According to optB88-vdW on rev-vdW-DF2 geometries, an ordered monolayer of the carboxylic acid C12H22O2 (R-COOH → RCOO* + ½ H2, R = undec-10-enyl) on clean Cu(111) single-crystal surface (remark: this kind of calculation missed its lab check) has a grafting density giving the lowest per-molecule energy (of 3.64, 4.55 and 5.21) of 5.21 molecules/nm².
According to r2SCAN+rVV10 on rev-vdW-DF2 geometries, an ordered monolayer of the phosphonic acid C12H27O3P (R-PO(OH)2 → RPO3H* + H*, R = dodecyl, H* on a surface anion) on adsorbate-free α-Al<sub>2</sub>O<sub>3</sub>(0001) (remark: this kind of calculation missed its lab check; at one density or more, protons moved, so the layer isn't quite the equation's product; at one density or more, includes a rearrangement of the surface) has a grafting density giving the lowest per-molecule energy (of 2.56, 3.41 and 5.11) of 2.56 molecules/nm².
According to r2SCAN+rVV10 on rev-vdW-DF2 geometries, an ordered monolayer of the thiol C12H26S (R-SH → RS* + H*, R = dodecyl, H* on a surface anion) on pristine (001) facet of monoclinic-phase HfO<sub>2</sub> (remark: this kind of calculation missed its lab check; at one density or more, includes a rearrangement of the surface) has an energetically most favourable coverage on a per-molecule basis, of 2.53 and 3.79 of 3.79 molecules/nm².
According to optB88-vdW on rev-vdW-DF2 geometries, an ordered monolayer of the amine C6H7N (R-NH2 → RNH2*, R = phenyl) on bare (111) surface of Cu<sub>2</sub>O (remark: this kind of calculation missed its lab check; a non-stoichiometric surface may be more stable; at one density or more, not every molecule is bonded to the surface; at one density or more, includes a rearrangement of the surface) has an energetically most favourable coverage on a per-molecule basis, of 3.23 and 4.84 of 3.23 molecules/nm².
At the rev-vdW-DF2 level, an ordered monolayer of the carboxylic acid C13H26O2 (R-COOH → RCOO* + ½ H2, R = dodecyl) on clean Ru(0001) single-crystal surface (remark: this kind of calculation missed its lab check) shows a grafting density giving the lowest per-molecule energy (of 3.97, 4.54 and 5.29) of 4.54 molecules/nm².
According to BEEF-vdW on rev-vdW-DF2 geometries, an ordered monolayer of the carboxylic acid C13H23F3O2 (R-COOH → RCOO* + ½ H2, R = 12,12,12-trifluorododecyl) on clean Mo(110) single-crystal surface (remark: this kind of calculation missed its lab check; at one density or more, a carboxylate has bent over, and binds through its carbon too) has a grafting density giving the lowest per-molecule energy (of 3.58, 4.09 and 4.77) of 3.58 molecules/nm².
According to optB88-vdW on rev-vdW-DF2 geometries, an ordered monolayer of the sulfonic acid C12H26O3S (R-SO3H → RSO3* + ½ H2, R = dodecyl) on clean Co(0001) single-crystal surface (remark: this kind of calculation missed its lab check) has a grafting density giving the lowest per-molecule energy (of 3.17, 3.81 and 4.76) of 4.76 molecules/nm².
According to BEEF-vdW on rev-vdW-DF2 geometries, an ordered monolayer of the thiol C11H24OS (R-SH → RS* + ½ H2, R = 11-hydroxyundecyl) on clean W(110) single-crystal surface (remark: this kind of calculation missed its lab check) has a grafting density giving the lowest per-molecule energy (of 3.54, 4.04 and 4.72) of 3.54 molecules/nm².